DFT results

InAlP2 (P-4m2) with 6.25% of the P sites occupied by Te (1.4×10²¹ cm⁻³), periodically doped ordered alloy, neutral impurities, r2SCAN cell parameters from before doping, excluding SOC
functional: TASK on r2SCAN geometries
remark: the same calculation in HSE06 missed its lab check; the band edge that is followed isn't the host's outermost in this method
computed ΔE_g (undoped host, same electron density, jellium background): -0.070 eV

ZnSe (space group F-43m) doped with 3.4×10²⁰ cm⁻³ Li occupying 1.56% of the Zn sublattice, without spin-orbit coupling, periodic arrangement of neutral dopant atoms, undoped bulk r2SCAN cell dimensions
functional: LAK on r2SCAN geometries
remark: the same calculation in HSE06 missed its lab check
computed bandgap shift of the undoped host with the same number of holes and a uniform compensating background: 0.006 eV
optical gap widening in a charged cell of the undoped host with as many holes and a uniform negative background: 0.185 eV
hole effective mass from the plasma frequency (undoped host in jellium, same p): 0.704 m₀
bare plasma energy of the undoped host with the same number of holes in jellium: 0.820 eV

Sb-doped anatase TiO2 (I41/amd) with 6.25% of the Ti sites substituted (1.8×10²¹ cm⁻³), without spin-orbit coupling, periodic arrangement of neutral dopant atoms, undoped bulk r2SCAN cell dimensions
functional: HSE06 on r2SCAN geometries
remark: this method missed its lab check
computed ΔE_g (undoped host, same electron density, jellium background): -0.060 eV
Drude effective mass of the pure host with as many conduction electrons on a homogeneous positive background: 0.952 m₀
unscreened ω_p of the jellium-compensated pristine host at equal electron concentration: 1.63 eV

Si-doped GaP (F-43m, 6.25% of Ga sites substituted, 1.5×10²¹ cm⁻³), without spin-orbit coupling, periodic arrangement of neutral dopant atoms, undoped bulk r2SCAN cell dimensions
functional: TASK on r2SCAN geometries
remark: the same calculation in HSE06 missed its lab check
computed ΔE_g (undoped host, same electron density, jellium background): -0.051 eV